First-principles data

compound & space group & functional & result \\
\hline
monoclinic Na$_2$MgSn$_2$Se$_6$ & C2/m & r²SCAN+rVV10 & quadrupole coupling size (Mg) 1.87 MHz; highest NQR line (Mg) 0.561 MHz; field gradient Vzz (Sn) 3.45 ×10²¹ V/m²; field gradient's asymmetry (Sn) 0.08 \\
tetragonal Cu$_2$RuO$_5$ & P4mm & r²SCAN+rVV10 & quadrupole coupling size (Ru) 423 MHz; highest NQR line (Ru) 127 MHz \\
tetragonal Ba$_2$Zn$_4$Ge$_3$Bi & P$\bar{4}$m2 & r2SCAN meta-GGA & quadrupole coupling size (Bi) 592 MHz; highest NQR line (Bi) 98.7 MHz \\
monoclinic ScZrCu$_3$ & C2/m & r2SCAN meta-GGA & quadrupole coupling size (Zr) 22.8 MHz; highest NQR line (Zr) 6.46 MHz \\